PBEsol ΔSCF on r²SCAN+rVV10 geometries predicts that a surface Ru atom (bonded to H, 6 Al and 4 Ru, and to Si of the adsorbate; 0.1 Å above the adsorbate-free surface's top heavy atom; one of 2 alike) beside reacted SiH2(NMe2)2 (split into C4H12N2Si (on Al and Ru) and 2 × H (on Ru)) on bare RuAl (110) substrate (adsorbed at an areal density of 1.00/nm²) (remark: its lab check passed, but had no case like this; other products may be lower) has a ΔEB(Ru 3d5/2) relative to the substrate line of 0.20 eV.